DFT results

Calculations on orthorhombic terbium beryllium silicide TbBeSi2 (Cmcm) with PBE (remark: 4f moments left out) yield a total magnetic moment per atom of 0.0 μ_B/atom.
Calculations on hexagonal potassium vanadium fluoride KVF3 (P6_3/m) with PBE yield a total magnetic moment per atom of 0.0 μ_B/atom.
Calculations on hexagonal tantalum beryllium boride TaBeB (P-62m) with PBE yield a total magnetic moment per atom of 0.0 μ_B/atom.
Calculations on orthorhombic Ca3LuCu intermetallic (Cmcm) with r²SCAN yield a total magnetic moment per atom of 0.0 μ_B/atom.
With r²SCAN, we obtain for orthorhombic vanadium rhenium boride VRe5B3 (Fmm2) a total magnetic moment per atom of 0.0 μ_B/atom.
With r2SCAN+U, we obtain for orthorhombic potassium barium iron oxide KBaFeO3 (Cmce) a total magnetic moment per atom of 0.0 μ_B/atom.
Calculations on RbEuNb2O6 (Fm-3m) with r²SCAN yield a total magnetic moment per atom of 0.7 μ_B/atom.
With r²SCAN, we obtain for triclinic FeMo2O12S2 (P-1) a total magnetic moment per atom of 0.1 μ_B/atom.